Relaxed structures from a DFT study of these cases:
- Sn on Ga's site with added H near the interface of amorphous HfO2 on amorphous InGa3Zn2O8
- Sn on Ga's site near the interface of amorphous HfO2 on amorphous InGa3Zn2O8

They can include metastable forms and reference structures, such as a clean host or a free molecule. Learned potentials proposed many of the starting structures, and made any amorphous part.

A periodic cell (Ga29HHf40In10O160SnZn20), relaxed in r2SCAN:
261
Lattice="11 0 0 0 11 0 0 0 25.96" pbc="T T T"
O 6.288 8.368 0.004
Ga 0.855 4.83 0.217
O 0.604 1.319 0.372
Ga 1.795 9.332 0.547
O 4.252 10.984 0.665
O 4.5 5.725 0.751
O 0.535 8.018 0.816
O 3.434 8.445 0.919
Zn 4.742 1.884 0.983
O 10.248 5.809 0.968
In 9.7 2.442 1.076
O 7.658 9.96 1.331
Zn 7.248 0.852 1.701
O 1.811 5.505 1.703
O 7.158 5.849 1.703
Zn 7.06 7.954 1.778
In 9.755 9.817 1.812
O 1.009 10.354 1.917
Ga 1.372 1.297 2.112
O 6.193 2.61 2.131
Zn 5.686 4.565 2.08
Ga 4.476 9.768 2.092
O 3.131 2.02 2.175
Ga 0.477 6.769 2.283
O 9.015 7.778 2.313
O 9.316 0.859 2.444
O 0.566 3.047 2.363
Ga 8.868 5.587 2.522
In 3.44 6.762 2.466
O 8.858 3.705 2.553
Zn 2.614 3.832 2.704
O 5.214 8.077 2.846
O 5.727 0.058 2.974
O 1.665 7.86 3.174
O 4.218 4.882 3.381
O 3.313 10.156 3.476
Zn 7.514 2.836 3.623
O 10.551 5.796 3.573
Zn 4.012 1.005 3.705
Ga 1.464 9.679 3.703
Ga 0.142 4.07 3.877
O 1.133 0.767 4.03
O 10.261 9.648 3.972
O 8.12 6.048 4.269
In 10.036 0.808 4.464
In 9.019 7.946 4.46
Ga 6.706 10.657 4.455
O 1.869 4.263 4.569
Ga 5.427 7.893 4.695
O 7.071 8.897 4.691
O 3.438 6.9 4.822
O 7.956 1.017 4.873
O 10.205 2.96 5.004
O 6.546 3.535 5.092
Ga 3.434 5.058 5.156
O 3.628 1.96 5.273
Ga 7.149 5.176 5.515
O 1.584 9.378 5.569
O 5.828 6.423 5.683
O 5.816 0.266 5.951
In 1.833 1.248 5.998
Ga 2.703 8.045 6.032
Zn 4.99 2.915 6.174
O 4.517 8.707 6.298
O 9.677 7.911 6.425
O 10.741 0.35 6.489
Zn 10.948 9.34 6.604
Ga 7.399 1.189 6.706
Ga 10.376 3.398 6.774
O 4.03 4.555 6.844
Ga 4.662 10.407 7.056
O 7.87 5.172 7.234
O 10.471 5.151 7.22
O 0.977 2.641 7.313
O 2.966 0.04 7.399
Zn 5.552 7.189 7.384
O 9 2.329 7.521
O 6.242 2.345 7.575
Ga 9.028 6.606 7.555
O 1.981 7.402 7.587
O 8.219 10.783 7.664
Ga 9.844 0.615 8.145
O 7.306 7.636 8.149
Zn 0.845 5.89 8.228
O 0.298 9.88 8.579
O 5.678 10.372 8.587
In 7.635 3.633 8.678
Ga 7.357 9.419 8.716
Ga 4.135 4.682 8.785
O 4.484 6.702 8.903
Ga 2.109 10.362 8.892
Zn 1.698 2.666 9.011
O 3.707 2.867 9.13
O 10.075 6.884 9.127
Zn 5.388 1.623 9.186
Ga 2.756 7.405 9.312
O 5.949 4.677 9.548
O 2.325 5.454 9.523
O 3.362 9.188 9.59
Ga 10.554 8.688 9.855
O 8.806 9.395 9.92
O 1.856 0.779 9.993
O 9.83 1.067 9.96
O 7.097 2.114 10.114
In 6.296 6.673 10.182
O 1.17 7.793 10.332
O 8.85 4.185 10.426
O 6.383 8.83 10.456
Ga 4.881 9.929 10.481
O 4.767 0.708 10.749
Ga 9.545 5.887 10.664
O 1.155 3.18 10.774
Ga 8.261 0.978 10.972
Zn 0.331 0.398 11.081
O 8.148 6.919 11.138
In 3.242 2.021 11.194
Ga 1.868 4.874 11.384
Zn 7.29 3.518 11.59
O 3.581 4.082 11.608
Ga 8 8.896 11.593
O 10.988 5.383 11.674
O 10.615 9.615 11.659
O 5.141 6.75 11.972
In 10.342 3.152 12.059
H 4.175 8.457 12.166
O 7.601 10.738 12.16
Sn 1.4 8.393 12.366
O 4.569 9.328 12.36
O 8.439 2.115 12.477
Ga 4.72 5.089 12.55
O 0.106 1.266 12.826
O 2.198 6.338 12.794
O 2.982 1.007 12.994
O 6.264 4.181 12.968
O 1.343 3.761 13.317
O 7.801 8.338 13.328
Zn 5.991 7.893 13.361
O 10.777 7.548 13.483
Zn 10.432 10.387 13.464
Zn 3.372 10.202 13.656
O 9.785 4.259 13.795
Hf 0.334 5.615 13.849
Hf 7.467 0.799 14.081
Hf 1.67 2.006 14.096
O 4.349 5.192 14.402
O 2.33 8.531 14.473
Zn 9.108 7.611 14.56
O 5.815 2.024 14.685
O 8.967 10.684 14.723
Hf 3.3 6.863 14.939
Hf 5.812 4.003 15.049
O 5.075 7.896 15.023
O 0.546 10.659 15.075
O 8.565 2.155 15.312
O 6.186 10.61 15.286
O 1.713 5.613 15.381
O 3.128 2.52 15.504
O 7.374 5.086 15.594
O 10.148 5.981 15.613
O 3.349 10.646 15.564
O 0.532 2.097 15.769
Hf 9.185 4.128 15.782
Hf 10.007 0.826 16.107
Hf 4.659 1.026 16.107
O 8.049 7.957 16.137
Hf 1.619 9.412 16.22
Hf 6.25 8.883 16.502
O 2.767 7.522 16.8
O 0.073 8.075 16.779
O 5.468 3.915 17.037
O 10.995 4.076 17.034
Hf 0.738 6.158 17.097
Hf 1.891 2.972 17.168
O 10.199 10.362 17.513
O 5.984 1.178 17.632
O 5.561 7.168 17.583
O 8.489 4.253 17.705
Hf 6.886 5.593 17.832
Hf 9.209 8.476 17.774
O 9.563 1.799 17.885
O 3.542 1.858 17.896
O 7.579 9.701 17.95
O 2.213 4.798 18.048
O 5.04 9.672 18.027
O 2.298 10.031 17.955
Hf 3.745 8.074 18.537
O 1.096 1.76 18.574
O 8.285 6.828 18.678
Hf 5.312 2.818 18.821
Hf 10.087 3.622 18.892
O 10.79 5.747 18.909
O 1.705 7.52 19.11
Hf 10.099 0.393 19.269
Hf 2.707 0.485 19.337
Hf 6.443 10.922 19.257
O 6.125 4.727 19.448
O 10.164 8.427 19.591
O 3.885 6.407 19.7
O 6.952 2.072 19.808
O 4.657 0.928 20.016
Hf 1.809 5.611 19.956
O 3.304 9.414 20.18
O 0.808 10.768 20.184
O 8.396 10.799 20.162
O 0.746 3.89 20.335
O 8.882 4.506 20.257
O 4.204 3.429 20.442
O 9.885 2.068 20.461
Hf 9.49 6.481 20.457
Hf 0.993 8.765 20.585
O 6.171 9.744 20.98
O 2.376 1.595 21.157
Hf 4.759 5.295 21.214
Hf 7.637 3.248 21.286
O 0.415 6.759 21.312
O 8.079 7.671 21.33
Hf 0.572 2.288 21.543
O 2.679 5.58 21.779
Hf 8.134 9.615 21.834
Hf 4.402 9.037 21.914
Hf 4.221 1.995 22.011
O 6.656 4.881 22.006
O 5.315 7.163 22.037
O 10.297 9.474 21.967
O 2.295 8.42 22.215
O 6.239 2.125 22.502
O 9.146 5.694 22.471
O 4.238 10.959 22.548
O 8.709 2.8 22.947
O 4.248 3.95 22.918
Hf 7.25 6.663 22.952
O 0.479 3.479 23.138
Hf 1.625 6.74 23.107
O 0.43 0.93 23.241
O 7.211 8.691 23.507
O 8.68 10.749 23.519
Hf 10.678 10.146 23.78
Hf 9.652 4.371 23.883
O 3.161 1.709 24.042
O 0.304 8.181 23.985
O 4.278 8.914 24.05
Hf 7.098 2.184 24.402
O 3.103 6.34 24.429
O 0.308 5.775 24.543
O 5.788 5.939 24.479
Hf 3.905 10.854 24.572
O 6.056 0.299 24.699
Hf 1.26 2.179 24.671
O 8.473 6.534 24.734
Hf 4.134 4.463 24.801
O 1.893 10.271 24.946
O 8.033 3.897 25.082
Hf 7.486 9.952 25.158
O 5.42 2.989 25.406
Hf 10.173 7.338 25.414
Hf 4.633 7.433 25.373
O 10.668 3.486 25.531
O 2.325 3.811 25.503
O 9.594 9.4 25.54
Zn 7.191 5.452 25.811
O 8.196 1.255 25.881

A periodic cell (Ga29HHf40In10O160SnZn20), relaxed in r2SCAN:
261
Lattice="11 0 0 0 11 0 0 0 25.96" pbc="T T T"
O 6.292 8.388 0.012
Ga 0.857 4.859 0.204
O 0.572 1.294 0.322
Ga 1.808 9.314 0.536
O 4.31 10.954 0.642
O 4.505 5.734 0.728
O 0.585 7.97 0.81
O 3.441 8.426 0.915
Zn 4.754 1.864 0.961
O 10.254 5.817 0.962
In 9.683 2.431 1.056
O 7.66 9.943 1.359
Zn 7.256 0.837 1.741
O 1.81 5.482 1.713
O 7.155 5.836 1.71
Zn 7.065 7.938 1.78
In 9.743 9.797 1.838
O 0.964 10.325 1.889
Ga 1.345 1.259 2.072
O 3.107 1.972 2.104
O 6.21 2.555 2.141
Zn 5.718 4.511 2.066
Ga 4.506 9.727 2.067
O 0.547 3 2.338
Ga 0.483 6.745 2.299
O 9.021 7.746 2.328
O 9.317 0.843 2.448
O 8.857 3.693 2.543
Ga 8.861 5.572 2.532
In 3.464 6.697 2.462
Zn 2.584 3.777 2.641
O 5.234 8.025 2.83
O 5.734 0.013 2.997
O 1.672 7.828 3.205
O 4.229 4.74 3.317
O 3.286 10.163 3.367
Zn 4.012 0.985 3.632
Zn 7.542 2.84 3.646
O 10.545 5.757 3.575
Ga 1.478 9.667 3.668
Ga 0.124 4.017 3.864
O 1.139 0.716 4.019
O 10.254 9.598 3.999
O 8.089 6 4.295
In 10.05 0.747 4.463
O 1.86 4.15 4.533
In 9.019 7.885 4.484
Ga 6.725 10.629 4.468
O 3.472 6.705 4.74
Ga 5.486 7.824 4.669
O 7.109 8.871 4.679
O 7.995 0.953 4.924
O 10.172 2.863 4.94
O 6.529 3.521 5.082
Ga 3.46 4.875 5.101
O 3.657 1.903 5.222
O 1.616 9.35 5.527
Ga 7.126 5.144 5.59
O 5.922 6.5 5.841
Ga 2.688 7.926 5.848
O 4.396 8.75 5.929
O 5.873 0.259 5.988
In 1.895 1.143 5.982
Zn 5.064 2.749 6.169
O 10.736 0.286 6.525
O 9.681 7.842 6.465
Zn 10.97 9.296 6.513
Ga 10.383 3.256 6.706
Ga 7.476 1.079 6.767
O 4.083 4.4 6.781
O 10.585 5.049 6.87
Ga 4.711 10.265 6.936
O 7.997 4.956 7.231
O 1.032 2.586 7.258
O 3.113 0.044 7.411
O 2.074 7.2 7.43
O 9.058 2.215 7.548
Ga 9.161 6.381 7.488
Zn 5.664 7.455 7.468
O 6.319 2.25 7.62
O 8.224 10.694 7.822
Zn 1.058 5.566 7.863
Ga 9.89 0.52 8.216
O 5.709 9.368 8.193
O 7.497 7.352 8.355
O 0.574 9.674 8.425
Ga 4.24 4.583 8.691
In 7.743 3.472 8.778
Ga 7.575 9.207 8.807
O 4.589 6.556 8.863
Ga 2.278 10.323 8.896
Zn 1.667 2.463 8.99
O 10.318 6.467 8.998
O 3.726 2.794 9.118
H 4.415 9.168 9.102
Ga 2.842 7.224 9.175
Zn 5.471 1.686 9.253
O 2.367 5.295 9.326
Ga 10.872 8.259 9.393
O 3.469 9.003 9.409
O 6.014 4.493 9.535
O 9.255 8.953 9.778
O 1.825 0.648 10.031
O 9.938 0.924 9.995
In 6.475 6.492 10.116
O 7.226 1.925 10.219
O 1.373 7.7 10.304
O 4.617 0.445 10.36
O 8.911 4.047 10.509
Ga 9.676 5.712 10.626
O 6.849 9.199 10.591
O 1.169 3.071 10.737
In 3.277 1.956 11.113
Ga 1.877 4.768 11.132
Zn 0.328 0.116 11.218
Ga 8.381 0.761 11.207
O 8.316 6.761 11.159
Ga 5.579 10.332 11.427
O 3.547 4.117 11.566
O 0.18 5.391 11.607
Ga 8.43 8.638 11.599
Zn 7.402 3.334 11.765
O 5.4 6.587 11.863
O 9.387 10.262 11.951
In 10.505 3.017 12.208
O 6.806 0.316 12.4
Sn 1.28 8.502 12.38
Ga 4.841 4.988 12.483
O 4.574 9.327 12.533
O 8.658 2.001 12.597
O 0.375 1.166 12.92
O 2.174 6.663 12.868
O 3.295 1.208 12.996
O 6.112 3.784 13.072
Zn 5.865 7.965 13.212
O 10.608 7.592 13.264
O 7.733 8.342 13.286
O 1.276 3.753 13.392
Zn 10.149 10.599 13.63
O 9.681 4.404 13.657
Hf 0.309 5.661 13.757
Zn 3.599 10.357 13.754
Hf 7.252 1.034 14.237
Hf 1.915 2.028 14.209
O 4.248 5.335 14.231
O 2.26 8.821 14.336
Zn 9.024 7.67 14.54
Hf 3.186 7.011 14.729
O 5.02 7.884 14.98
O 8.658 10.876 14.951
O 5.671 2.008 15.118
Hf 5.32 3.961 15.228
O 0.142 10.524 15.223
O 5.984 10.575 15.247
O 1.642 5.775 15.299
O 2.905 0.158 15.415
O 8.57 2.374 15.35
O 3.155 3.031 15.549
O 10.072 6.105 15.497
Hf 8.916 4.355 15.636
O 7.031 5.082 15.582
O 0.681 1.968 15.841
Hf 9.904 0.981 16.174
O 8.023 8.01 16.172
Hf 1.494 9.51 16.205
Hf 4.639 0.685 16.395
Hf 6.177 8.846 16.397
O 2.632 7.681 16.678
O 10.95 8.177 16.838
O 10.943 4.142 16.925
Hf 0.638 6.251 17.012
Hf 1.851 3.075 17.191
O 5.296 4.099 17.215
O 4.669 9.848 17.459
O 8.444 4.449 17.621
O 5.472 7.308 17.642
O 9.935 10.506 17.63
O 6.02 1.241 17.776
Hf 9.071 8.603 17.843
O 3.489 1.884 17.925
O 9.501 1.949 17.942
Hf 6.782 5.677 17.859
O 2.109 10.207 17.934
O 2.127 4.932 18.006
O 7.31 9.697 18.066
Hf 3.639 8.162 18.443
O 1.017 1.868 18.684
O 8.181 6.927 18.726
Hf 10.046 3.761 18.818
Hf 5.281 2.89 18.887
O 10.736 5.86 18.854
O 1.667 7.653 19.101
Hf 10.154 0.574 19.314
Hf 6.562 0.107 19.422
Hf 2.678 0.559 19.386
O 6.085 4.824 19.506
O 10.089 8.482 19.631
O 3.825 6.492 19.667
O 6.976 2.189 19.883
Hf 1.775 5.733 19.916
O 4.674 1.009 20.058
O 3.457 9.518 20.053
O 8.805 4.593 20.165
O 0.81 10.829 20.246
O 8.461 10.906 20.24
O 0.7 4.027 20.31
Hf 9.442 6.529 20.433
O 9.834 2.221 20.528
O 4.162 3.493 20.463
Hf 0.88 8.824 20.599
O 6.223 9.841 21.047
O 2.37 1.685 21.176
Hf 4.731 5.37 21.194
Hf 7.702 3.343 21.348
O 0.375 6.819 21.31
O 8.091 7.718 21.378
Hf 0.574 2.439 21.527
O 2.653 5.636 21.748
Hf 4.407 9.088 21.866
Hf 8.174 9.657 21.895
Hf 4.222 2.058 22.042
O 6.621 4.925 22.03
O 5.327 7.225 22.019
O 10.313 9.509 22.018
O 2.308 8.47 22.123
O 9.105 5.636 22.422
O 6.241 2.184 22.524
O 4.205 10.997 22.53
O 4.227 4.011 22.923
O 8.701 2.838 23.031
Hf 7.251 6.681 22.953
Hf 1.637 6.794 23.084
O 0.439 0.985 23.224
O 0.475 3.551 23.153
O 7.28 8.707 23.559
O 8.713 10.792 23.565
Hf 10.716 10.207 23.826
Hf 9.624 4.438 23.948
O 0.337 8.228 24
O 4.29 8.936 24.018
O 3.172 1.74 24.062
Hf 7.1 2.199 24.421
O 3.107 6.375 24.407
O 0.319 5.813 24.53
O 5.804 5.975 24.478
Hf 3.915 10.871 24.556
O 6.061 0.313 24.665
Hf 1.255 2.215 24.657
O 8.532 6.458 24.707
Hf 4.13 4.492 24.814
O 1.905 10.276 24.947
O 8.048 3.878 25.185
Hf 7.498 9.992 25.191
O 5.418 3.013 25.418
Hf 10.194 7.366 25.417
Hf 4.639 7.465 25.355
O 10.68 3.502 25.539
O 2.325 3.842 25.503
O 9.614 9.407 25.571
Zn 7.181 5.463 25.814
O 8.18 1.217 25.894

A periodic cell (Ga29HHf40In10O160SnZn20, charge +1, net moment 1 μB), relaxed in r2SCAN:
261
Lattice="11 0 0 0 11 0 0 0 25.96" pbc="T T T"
O 6.286 8.394 0.011
Ga 0.853 4.854 0.212
O 0.57 1.291 0.318
Ga 1.804 9.317 0.536
O 4.297 10.959 0.64
O 4.498 5.732 0.732
O 0.578 7.976 0.809
O 3.438 8.43 0.917
Zn 4.75 1.866 0.961
O 10.252 5.817 0.964
In 9.674 2.436 1.052
O 7.663 9.941 1.357
Zn 7.253 0.837 1.736
O 1.806 5.483 1.72
O 7.151 5.841 1.713
Zn 7.063 7.94 1.776
In 9.747 9.796 1.834
O 0.968 10.329 1.893
Ga 1.344 1.264 2.066
O 3.105 1.978 2.107
O 6.202 2.567 2.142
Zn 5.705 4.523 2.068
Ga 4.498 9.732 2.065
O 0.542 3.003 2.328
Ga 0.478 6.752 2.298
O 9.022 7.749 2.33
O 9.316 0.844 2.437
O 8.858 3.698 2.55
Ga 8.858 5.579 2.533
In 3.454 6.705 2.47
Zn 2.585 3.781 2.647
O 5.224 8.026 2.837
O 5.733 0.018 2.982
O 1.669 7.839 3.199
O 4.221 4.758 3.333
O 3.294 10.17 3.381
Zn 4.016 0.996 3.632
Zn 7.526 2.851 3.641
O 10.543 5.765 3.578
Ga 1.486 9.673 3.671
Ga 0.117 4.021 3.847
O 1.136 0.724 4.02
O 10.248 9.608 4.008
O 8.089 6.011 4.3
In 10.042 0.764 4.446
O 1.847 4.131 4.543
In 9.014 7.896 4.482
Ga 6.723 10.634 4.454
Ga 5.481 7.83 4.67
O 7.1 8.878 4.692
O 3.433 6.708 4.766
O 7.981 0.971 4.901
O 10.176 2.878 4.943
O 6.538 3.525 5.103
Ga 3.433 4.883 5.111
O 3.655 1.926 5.218
O 1.617 9.355 5.533
Ga 7.128 5.157 5.593
O 5.904 6.496 5.837
Ga 2.676 7.93 5.88
O 5.855 0.276 5.964
In 1.887 1.181 5.969
O 4.393 8.743 5.95
Zn 5.046 2.787 6.168
O 10.715 0.302 6.505
O 9.681 7.857 6.47
Zn 10.953 9.322 6.482
Ga 7.442 1.12 6.731
Ga 10.382 3.282 6.702
O 4.047 4.421 6.807
O 10.601 5.064 6.927
Ga 4.699 10.285 6.918
O 8.004 4.98 7.237
O 1.006 2.574 7.286
O 3.108 0.073 7.407
O 9.029 2.248 7.515
Ga 9.171 6.399 7.492
O 2.063 7.233 7.488
Zn 5.655 7.47 7.454
O 6.296 2.275 7.62
O 8.183 10.729 7.794
Zn 1.06 5.593 7.936
Ga 9.846 0.563 8.16
O 5.681 9.394 8.198
O 7.49 7.375 8.342
O 0.573 9.699 8.408
Ga 4.258 4.614 8.708
In 7.737 3.49 8.773
Ga 7.546 9.235 8.772
O 4.598 6.583 8.873
Ga 2.272 10.342 8.877
Zn 1.69 2.527 8.998
O 10.34 6.519 9.019
O 3.719 2.833 9.136
H 4.41 9.186 9.096
Zn 5.461 1.7 9.245
Ga 2.862 7.258 9.206
O 2.363 5.382 9.435
Ga 10.835 8.319 9.367
O 3.465 9.03 9.432
O 6.024 4.524 9.544
O 9.221 9.009 9.738
O 9.874 0.989 9.938
O 1.826 0.645 10.048
In 6.487 6.528 10.114
O 7.205 1.955 10.226
O 4.62 0.459 10.361
O 1.336 7.847 10.376
O 8.926 4.058 10.507
Ga 9.692 5.721 10.627
O 6.837 9.181 10.577
O 1.199 3.094 10.762
Zn 0.261 0.285 11.126
In 3.288 1.96 11.128
O 8.342 6.788 11.145
Ga 8.367 0.772 11.183
Ga 1.921 4.789 11.25
Ga 5.579 10.325 11.404
O 3.591 4.085 11.61
O 0.174 5.395 11.637
Ga 8.441 8.663 11.565
Zn 7.428 3.344 11.764
O 5.437 6.576 11.885
O 9.494 10.258 11.897
In 10.509 3.019 12.201
O 6.848 0.271 12.377
Sn 1.336 8.313 12.418
Ga 4.895 4.969 12.498
O 4.586 9.307 12.514
O 8.678 1.983 12.584
O 2.234 6.518 12.819
O 0.397 1.147 12.893
O 3.313 1.181 13
O 6.164 3.773 13.097
Zn 5.909 7.971 13.213
O 10.658 7.572 13.281
O 7.783 8.368 13.269
O 1.288 3.733 13.398
Zn 10.157 10.594 13.616
O 9.685 4.355 13.684
Hf 0.295 5.591 13.794
Zn 3.669 10.345 13.765
Hf 7.256 1.01 14.232
Hf 1.932 1.99 14.216
O 2.266 8.76 14.244
O 4.274 5.302 14.251
Zn 9.021 7.655 14.551
Hf 3.231 6.966 14.743
O 8.669 10.855 14.93
O 5.034 7.877 14.965
O 5.674 1.983 15.112
Hf 5.356 3.937 15.243
O 0.16 10.503 15.196
O 5.978 10.557 15.235
O 1.646 5.771 15.305
O 2.912 0.096 15.4
O 8.554 2.346 15.352
O 3.16 2.982 15.548
O 10.056 6.094 15.485
O 7.045 5.071 15.601
Hf 8.921 4.319 15.674
O 0.681 1.947 15.832
Hf 9.907 0.957 16.17
O 8.019 8.007 16.168
Hf 1.499 9.493 16.205
Hf 4.636 0.682 16.404
Hf 6.178 8.843 16.415
O 2.668 7.702 16.64
O 10.956 8.159 16.824
O 10.928 4.131 16.911
Hf 0.631 6.234 17.028
Hf 1.847 3.057 17.192
O 5.294 4.083 17.222
O 4.667 9.846 17.468
O 8.434 4.42 17.643
O 5.467 7.294 17.634
O 9.94 10.487 17.616
O 6.019 1.229 17.771
Hf 9.072 8.589 17.845
O 3.485 1.866 17.919
O 9.508 1.933 17.931
Hf 6.782 5.663 17.875
O 2.081 10.207 17.92
O 2.121 4.921 17.994
O 7.312 9.684 18.062
Hf 3.64 8.144 18.451
O 1.016 1.862 18.673
O 8.18 6.913 18.722
Hf 10.048 3.741 18.836
Hf 5.278 2.877 18.898
O 10.727 5.838 18.851
O 1.663 7.627 19.068
Hf 10.15 0.556 19.31
Hf 6.557 0.095 19.425
Hf 2.675 0.55 19.391
O 6.089 4.806 19.518
O 10.095 8.467 19.621
O 3.824 6.479 19.667
O 6.973 2.173 19.882
Hf 1.776 5.716 19.922
O 3.437 9.505 20.044
O 4.669 0.999 20.054
O 8.812 4.579 20.179
O 0.808 10.816 20.236
O 8.459 10.891 20.229
O 0.704 4.01 20.306
Hf 9.441 6.519 20.443
O 9.84 2.204 20.516
O 4.154 3.485 20.464
Hf 0.887 8.81 20.59
O 6.216 9.833 21.043
O 2.365 1.675 21.167
Hf 4.728 5.361 21.21
O 0.381 6.807 21.296
Hf 7.685 3.337 21.352
O 8.085 7.711 21.37
Hf 0.568 2.422 21.536
O 2.651 5.628 21.75
Hf 4.4 9.08 21.872
Hf 8.174 9.65 21.893
O 6.62 4.921 22.039
O 5.321 7.219 22.019
O 10.316 9.499 22.007
Hf 4.213 2.053 22.05
O 2.305 8.459 22.116
O 9.109 5.647 22.426
O 6.232 2.179 22.52
O 4.197 10.99 22.526
O 4.225 4.009 22.926
O 8.695 2.839 23.025
Hf 7.25 6.681 22.959
Hf 1.634 6.785 23.091
O 0.439 0.981 23.22
O 0.471 3.549 23.15
O 7.28 8.703 23.557
O 8.716 10.786 23.557
Hf 10.718 10.2 23.819
Hf 9.622 4.435 23.949
O 0.334 8.219 23.993
O 4.287 8.931 24.015
O 3.169 1.737 24.054
Hf 7.092 2.196 24.422
O 3.105 6.374 24.407
O 0.318 5.808 24.532
O 5.802 5.974 24.483
Hf 3.91 10.867 24.556
O 6.057 0.309 24.661
Hf 1.252 2.215 24.658
O 8.528 6.452 24.711
Hf 4.127 4.492 24.821
O 1.9 10.271 24.942
O 8.048 3.871 25.189
Hf 7.499 9.992 25.19
O 5.415 3.01 25.415
Hf 10.192 7.362 25.415
Hf 4.636 7.464 25.361
O 10.678 3.5 25.537
O 2.322 3.839 25.506
O 9.614 9.405 25.563
Zn 7.18 5.455 25.818
O 8.172 1.213 25.89
